Computed values

crystal & space group & functional & electron effective mass [mₑ] \\
\hline
monoclinic Zn2Ge2As3P & C2 & r2SCAN & 0.06 \\